DFT results

When LaNiBi (F-43m) is calculated with r2SCAN, the second-order elastic constant C11 is 173 GPa, the second-order elastic constant C12 is 28.6 GPa and the second-order elastic constant C44 is 26.6 GPa.
When SrMg2Al2N4 (Cm, no. 8) (calculated at 300 K) is calculated with r2SCAN, the ω at 50% κph accumulation is 88 1/cm and the ω at 90% κph accumulation is 356 1/cm.